DFT results

Sc3Rh2Al in P4/mmm | HSE06 hybrid DFT (remark: doubtful) | DOS within ~0.2 eV of EF 0.301 states/eV per atom
YbAgO2 in R-3m, neutral O interstitial, 28-atom cell, from the pure elements | MACE-MPA-0 (machine-learned potential) | formation enthalpy -0.16 eV
Sc4Pd2NiZn in R-3m | HSE03 | calculated bandgap 0.00 eV
(100)-oriented HfRuNiSi2 surface in I-4m2, 3.8 Å thick | r²SCAN+rVV10 | vacuum work function 4.44 eV
Li3Lu3Se5S in Cm | r2SCAN meta-GGA | directionally averaged hole effective mass (harmonic mean) 0.702 m0 | shear modulus (VRH average) 30.43 GPa | Young's modulus (Voigt–Reuss–Hill average) 75.15 GPa | energy of mixing ΔE_mix (reference states: LiLuS2 and LiLuSe2, both in space group R-3m) 3.460 meV per atom | Poisson's ratio (Voigt–Reuss–Hill average) 0.235 | speed of sound (longitudinal, polycrystalline) 3.763 km s⁻¹
Sc2Ag2Cr3WO16 in P-4m2 | HSE06 hybrid DFT | density ρ 4.847 g/cm³ | mean distance to the closest neighbouring atom 1.769 angstrom | unit-cell parameter a 7.093 angstrom | c lattice constant 6.139 angstrom | average nearest-neighbor distance around Cr (CN = 4) 1.635 angstrom | average nearest-neighbor distance around W (CN = 4) 1.782 angstrom
Mg2Sc2Pd3Pt9 in I4/mmm | GGA-PBEsol | mean atomic volume 15.2 Å³ per atom
(100)-oriented Pd2AuAg2In2 surface in C2/m, 9.1 Å thick | HSE06 hybrid DFT (remark: doubtful: it includes the strain energy of another functional's geometry) | specific surface energy 0.97 J/m²
LaScNi4 in F-43m, Ta substituting for Sc, 1 in 4 | MACE-MPA-0 (machine-learned potential) | substitutional energy 1.82 eV
BaAgSF in P4/nmm, (100) surface, 4.2 Å film | BEEF-vdW (remark: doubtful: it includes the strain energy of another functional's geometry) | specific surface energy 0.59 J/m²
(010)-oriented BaWN3 surface in C2/m, 7.7 Å thick | vdW-DF-cx | E_vac − E_VBM 2.61 eV
HfW3C4 in P-1, Nb atom occupying a W lattice site (site 2 of 2), on 1 of 12 sublattice sites | SCAN+rVV10 (remark: doubtful: it includes the strain energy of another functional's geometry) | substitutional energy -2.29 eV